Simulation summary

crystal, space group, method, result
tetragonal CoCsF7Ni, "P4mm, #99", r²SCAN+U, magnetic moment 0.00 μ_B/atom
rhombohedral H9KTcTl, "R3, #146", r2SCAN, computed bandgap energy 3.87 eV